DFT results

Formula & Symmetry & Case & Method & Remark & Result & measured \\
\hline
TiRhAgAl & I$\bar{4}$m2 & - & r2SCAN & - & calculated band gap 0.00 eV & - \\
BaSrBi$_4$O$_{12}$ & C2/m & - & DSH & - & calculated smallest valence-to-conduction band gap at the same k-point 3.821 eV & - \\
Zr$_6$Ge$_2$N & P$\bar{3}$1m & biaxially strained by +2% in the (11$\bar{2}$0) plane & HISS & - & density of states within about 0.2 eV of the Fermi energy 0.565 states/eV per atom; E$_{strained}$ − E$_{unstrained}$ 7.001 meV atom⁻¹; average in-plane stress (σ$_{xx}$ + σ$_{yy}$)/2 (tensile > 0) 2.912 GPa & - \\
In$_3$GaBi$_4$ & R$\bar{3}$m & - & PBEsol & - & calculated band gap 0.00 eV & - \\
Ge2Sn7C3 & Cm & - & PET-MAD-S 1.6 (machine-learned potential) & - & minimum optical phonon frequency ω$_{min}$ at the Γ point (imaginary modes negative) 43.64 cm-1 & - \\
NaLaTl2I6 & R3 & - & PBEsol & - & elastic constant C$_{13}$ 11.41 GPa; elastic constant C$_{33}$ 14.38 GPa; elastic constant C$_{44}$ 4.59 GPa; Hill-averaged Poisson ratio 0.390; polycrystalline longitudinal sound velocity 1.900 km/s; transverse elastic wave velocity in the polycrystal 0.807 km/s & - \\
orthorhombic BaSi$_2$ & - & biaxially strained by +1.5% in the (010) plane & r2SCAN & - & CBM effective mass 0.42 m0 & - \\
ScInC$_3$N$_6$ & Cm & - & r2SCAN & - & average In-site bond length (7 nearest neighbors) 2.351 Å & - \\
α-SnO & P4/nmm & - & LDA & doubtful: the gap is so narrow that the bands may be crossed or inverted & calculated smallest valence-to-conduction band gap at the same k-point 1.942 eV & smallest direct gap = 2.27 eV \\
InWN3 & Pmc21 & on the lattice of YWN3 & r2SCAN & - & strong-absorption onset (α = 10 μm⁻¹) 2.098 eV; R(589 nm) 37.20 %; n(589 nm) 4.067; k at 589 nm 0.481; n(193 nm) 2.315; k at 193 nm 1.686 & - \\
CaMgMo$_2$N$_6$ & P1 & +2% (010) biaxial strain, out-of-plane dimension fixed & HSE06@PBE & - & calculated band gap 1.18 eV & - \\
PdIr$_6$Sn$_4$ & P3m1 & - & GAM & doubtful: it includes the strain energy of another functional's geometry & E$_{form}$ -0.09 eV/atom & - \\
LaPdIn$_2$Si & I4mm & under +5.4% shear between [001] and [100] & r2SCAN & - & mean nearest-neighbour distance 2.650 Å; shortest bond length from Si to its first coordination sphere 2.322 Å; largest Si–ligand distance in the first coordination shell 2.322 Å & - \\
C6H8Al2O4 & P-1 & at 4.5 GPa & rVV10 & - & calculated smallest valence-to-conduction band gap at the same k-point 3.179 eV & - \\
BaSr2CaS4 & Cmmm & - & TPSS & doubtful & CBM effective mass 0.43 m0 & - \\
Au5NiAs & P4/mmm & - & MACE-MPA-0 (machine-learned potential) & - & polycrystalline shear modulus in the Voigt-Reuss-Hill approximation 21.25 GPa; Young's modulus (Voigt–Reuss–Hill average) 59.47 GPa; elastic constant C$_{11}$ 123.3 GPa; elastic constant C$_{12}$ 87.89 GPa; elastic constant C$_{13}$ 87.34 GPa; elastic constant C$_{33}$ 117.9 GPa & - \\
MgHgSn$_2$As$_4$ & I$\bar{4}$ & - & WC & - & volume 28.5 A^3/atom & - \\
MnS$_2$ & Fmm2 & - & vdW-DF-cx & - & density of states within about 0.2 eV of the Fermi energy 0.544 states/eV per atom; average electron speed at the Fermi level 2.669 10⁵ m/s; near-E$_F$ spin polarization 88.35 %; maximum local spin moment 1.186 μ_B & MnS2 (pyrite, Pa-3): ordered moment = 5 μB (for Mn) \\
V$_2$SiGe & Pmc2$_1$ & - & r2SCAN & doubtful & volume 13.8 A^3/atom & - \\
ScHgIn$_2$ & P4/mmm & - & MACE-MPA-0 (machine-learned potential) & - & polycrystalline shear modulus in the Voigt-Reuss-Hill approximation 24.44 GPa; Young's modulus (Voigt–Reuss–Hill average) 64.44 GPa; elastic constant C$_{11}$ 82.43 GPa; elastic constant C$_{12}$ 44.51 GPa; elastic constant C$_{13}$ 48.07 GPa; elastic constant C$_{33}$ 85.91 GPa & - \\
SrLa$_2$HfO$_6$ & R$\bar{3}$ & - & HSE06 & - & calculated band gap 5.53 eV & - \\
Mo$_2$As$_2$P & Amm2 & - & PBEsol & - & volume 16.6 A^3/atom & - \\
MgPd3Cu2 & P-3m1 & +3% biaxial strain in the (10-10) plane & r2SCAN & - & E$_{strained}$ − E$_{unstrained}$ 16.30 meV atom⁻¹; average in-plane stress (σ$_{xx}$ + σ$_{yy}$)/2 (tensile > 0) 5.999 GPa & - \\
Pu$_2$Pd$_2$In & P4/mbm & - & PET-OMat-S (machine-learned potential) & not the ground state & polycrystalline shear modulus in the Voigt-Reuss-Hill approximation 24.16 GPa; Young's modulus (Voigt–Reuss–Hill average) 65.59 GPa; elastic constant C$_{11}$ 99.40 GPa; elastic constant C$_{12}$ 58.19 GPa; elastic constant C$_{13}$ 70.46 GPa; elastic constant C$_{33}$ 93.95 GPa & - \\